tetragonal Ca2Pt4AgGa3 (P-4m2, No. 115), substitutional zinc on the gallium site (5-fold site), 1/12 substitution by DFT-LDA → electronic density of states near the Fermi level (within about 0.4 eV) 0.364 states/eV per atom